{"compound": "BiSbSe2Te", "system": "sheet", "method": "rSCAN", "computed lowest direct band-gap energy E_dir [eV]": 1.343}
{"compound": "SbVS4", "space_group": "P-6m2", "system": "spins antiparallel between neighbouring (10-10) planes", "method": "vdW-DF-cx", "total magnetic moment per atom [μB/atom]": 0.0}